Calculated properties

[LAK] cubic PbTiO3 (Pm-3m): harmonic average of the effective mass of holes over crystal directions = 0.469 m0
[DFT-LDA] Al4TeSe2S (P3m1), -1.6% uniaxial strain along [1-100] (remark: doubtful: the gap is so narrow that the bands may be inverted): harmonic average of the effective mass of holes over crystal directions = 0.298 m0
[DFT-LDA] GaAlO3 (R-3): harmonic average of the effective mass of holes over crystal directions = 1.596 m0
[GGA-PBEsol] GaAl3N4 (Cm): harmonic average of the effective mass of holes over crystal directions = 0.684 m0
[GGA-PBE] GeSi3O8 (P-4) (remark: doubtful): harmonic average of the effective mass of holes over crystal directions = 5.988 m0
[r²SCAN] BaSrTi2O6 (Cm), +4.5% shear strain between [100] and [010] (remark: doubtful): harmonic average of the effective mass of holes over crystal directions = 1.235 m0
[rev-vdW-DF2] MgGeSn2O6 (R3): harmonic average of the effective mass of holes over crystal directions = 1.987 m0
[GGA-PBEsol] Cs2CdSnBr2Cl4 (I4/mmm): harmonic average of the effective mass of holes over crystal directions = 0.471 m0
[vdW-DF-cx] Na2KS3 (Amm2): harmonic average of the effective mass of holes over crystal directions = 1.438 m0
[r²SCAN] Ba3HfSn2O9 (P4/mmm): harmonic average of the effective mass of holes over crystal directions = 1.880 m0
[GGA-PBE] wurtzite tin carbide, +1.5% biaxial strain in the (0001) plane, other dimensions held: harmonic average of the effective mass of holes over crystal directions = 0.168 m0, elastic strain energy = 6.802 meV/atom, average in-plane normal stress (+ tensile, − compressive) = 4.445 GPa
[r2SCAN+D3(BJ)] Cd2BeSe3 (P3m1): harmonic average of the effective mass of holes over crystal directions = 0.319 m0
[RPBE] In2Ga2SeTe3 (Fmm2), +1.5% biaxial strain in the (100) plane: harmonic average of the effective mass of holes over crystal directions = 0.454 m0, elastic strain energy = 2.670 meV/atom, average in-plane normal stress (+ tensile, − compressive) = 0.467 GPa
[GLLB-SC] Li2MgSi2O6 (R-3): harmonic average of the effective mass of holes over crystal directions = 3.616 m0
[GGA-PBE] Rb6SbPTe8 (Amm2): harmonic average of the effective mass of holes over crystal directions = 1.536 m0
[GGA-PBEsol] Ga3AlO6 (Cm), +2% uniaxial strain along [010], other dimensions held (remark: doubtful): harmonic average of the effective mass of holes over crystal directions = 4.956 m0
[optB88-vdW] TiSi3O8 (P3m1), +3% biaxial strain in the (10-10) plane: harmonic average of the effective mass of holes over crystal directions = 1.420 m0
[GGA-PBEsol] Mg2GeSiO6 (R3), +0.5% biaxial strain in the (0001) plane: harmonic average of the effective mass of holes over crystal directions = 2.354 m0, elastic strain energy = 0.672 meV/atom, average in-plane normal stress (+ tensile, − compressive) = 2.520 GPa
[GGA-PBE] ZrTi2GeO8 (Cm): harmonic average of the effective mass of holes over crystal directions = 2.378 m0
[DFT-LDA] melilite-type Ba2CdGe2O7: harmonic average of the effective mass of holes over crystal directions = 2.918 m0
[GGA-PBEsol] K5CsS6 (Amm2) (remark: doubtful): harmonic average of the effective mass of holes over crystal directions = 2.710 m0
[GGA-PBE] Pb4SSe3 (Pmm2) (remark: doubtful: the gap is so narrow that the bands may be inverted): harmonic average of the effective mass of holes over crystal directions = 0.117 m0
[DFT-LDA] Ba2ZrPbO6 (P4/mmm) (remark: doubtful): harmonic average of the effective mass of holes over crystal directions = 1.429 m0
[GGA-PBEsol] In2AlN3 (P-3m1), +2.4% uniaxial strain along [11-20]: harmonic average of the effective mass of holes over crystal directions = 0.621 m0, elastic strain energy = 5.040 meV/atom, stress along the uniaxial loading direction (positive for tension) = 6.062 GPa